Calculations on an As dangling-bond centre with one As, one Ga and one In neighbour near the interface of Al2O3 and As-terminated In0.5Ga0.5As(001) (1.4 Å into the In0.5Ga0.5As from interface 2, the lower As-terminated (001) face of In0.5Ga0.5As against Al2O3, total charge 0, reaction: As-H + H′2 → As-H′ + HH′) with r²SCAN (remark: one path at one site in one model; an end point may not be fully relaxed; more than one step, with one saddle converged; the path dips below its start; only H's modes are counted; not checked against measurements) yield a zero-point correction to the forward barrier (with hydrogen) of -0.094 eV, a zero-point correction to the forward barrier (with deuterium) of -0.066 eV, a zero-point correction to the reverse barrier (with hydrogen) of -0.094 eV, a zero-point correction to the reverse barrier (with deuterium) of -0.066 eV, a zero-point correction to the reaction energy (with hydrogen) of 0.000 eV and a zero-point correction to the reaction energy (with deuterium) of 0.000 eV.
With r²SCAN, we obtain for V_O defect in the interface region of a-La2O3 on a-SiO2 (1.2 Å into the amorphous SiO2 from interface 1, total charge 0, reaction: Si-Si + H2O → Si-OH + H-Si) (remark: one path at one site in one model; a route with other bond changes is lower; the reactants have a lower arrangement; only H's modes are counted; not checked against measurements) a zero-point correction to the forward barrier (with hydrogen) of -0.167 eV, a zero-point correction to the forward barrier (with deuterium) of -0.118 eV, a zero-point correction to the reverse barrier (with hydrogen) of -0.084 eV, a zero-point correction to the reverse barrier (with deuterium) of -0.060 eV, a zero-point correction to the reaction energy (with hydrogen) of -0.083 eV and a zero-point correction to the reaction energy (with deuterium) of -0.058 eV.
Calculations on a regular O atom near the interface of SiO2 on 4H-SiC(1-100) (1.2 Å into the amorphous SiO2 from interface 2, total charge +1, reaction: H in a bond of the channel → H on the interface's O) with r²SCAN (remark: one path at one site in one model; the bonds that change differ from those named; only H's modes are counted; not checked against measurements) yield a zero-point correction to the forward barrier (with hydrogen) of -0.111 eV, a zero-point correction to the forward barrier (with deuterium) of -0.079 eV, a zero-point correction to the reverse barrier (with hydrogen) of -0.127 eV, a zero-point correction to the reverse barrier (with deuterium) of -0.090 eV, a zero-point correction to the reaction energy (with hydrogen) of 0.016 eV and a zero-point correction to the reaction energy (with deuterium) of 0.011 eV.
With r²SCAN, we obtain for O vacancy close to the Ge(001)/GeO2 interface (0.6 Å into the amorphous GeO2 from interface 1, total charge 0, reaction: among the atoms of Ge-Ge + HCl, a step that breaks Ge-Ge and O-H and forms Ge-Cl, Ge-O, Ge-H and Ge-O) (remark: one path at one site in one model; a more direct path may be much lower; may include a change elsewhere in the stack; only H's modes are counted, with one too many at the saddle; not checked against measurements) a zero-point correction to the forward barrier (with hydrogen) of -0.158 eV, a zero-point correction to the forward barrier (with deuterium) of -0.112 eV, a zero-point correction to the reverse barrier (with hydrogen) of -0.108 eV, a zero-point correction to the reverse barrier (with deuterium) of -0.077 eV, a zero-point correction to the reaction energy (with hydrogen) of -0.050 eV and a zero-point correction to the reaction energy (with deuterium) of -0.035 eV.